| compound | symmetry | system | theory | remark | result |
|---|---|---|---|---|---|
| RbLiMoO<sub>4</sub> | Cc, monoclinic | (31-1) face, terminated by O over O, from the bulk band edges | HSE06 | - | ionization energy 8.25 eV |
| Pt<sub>2</sub>SnS<sub>6</sub> | C2/m, monoclinic | point defect Cl<sub>S</sub>, most favourable growth environment for this defect, position 4i, (x, y, z) = (0.33, 0, 0.9) | r²SCAN+rVV10 with HSE06 band edges | further charges may be stable | defect formation energy with E<sub>F</sub> halfway between the VBM and CBM 0.61 eV |
| Sc<sub>2</sub>ZrCu | P4/mmm, tetragonal | (100) face, terminated by ZrCu over 2 Sc | r2SCAN | - | work function Φ 3.56 eV |
| AuZn<sub>3</sub> | Pm-3n, cubic | point defect V<sub>Au</sub><sup>0</sup>, under Au-rich growth conditions, 2a site at x = 0, y = 0, z = 0 | r2SCAN | - | energy of formation 1.15 eV |